First-principles data

With transition-state theory on optB88-vdW//r2SCAN+rVV10 (no better than guessing on published processes), we obtain for the initial uptake of (cyclopentadienyl)tris(dimethylamido)hafnium with no inhibitor on bare TiN(100) surface versus an amorphous SiO2 surface with 4.1 OH per nm² (P_prec = 10 Pa) (remark: r2SCAN+rVV10 missed its lab check on sticking probabilities; first steps on ideal surfaces, not a film's selectivity; one patch of a glass that a learned potential made; the limits are for a further step that takes 1 s or no time; the slab has a lower form; this approach missed its lab check on selectivity; uptake on TiN(100) may be too high) a lower limit of lg(r_TiN(100)/r_SiO2) at 250 °C of -4.2, a lower limit of lg(r_TiN(100)/r_SiO2) at 350 °C of -7.3, an upper bound of the log10 uptake-rate ratio of TiN(100) to SiO2 at 250 °C of -1.4 and an upper bound of the log10 uptake-rate ratio of TiN(100) to SiO2 at 350 °C of -2.8.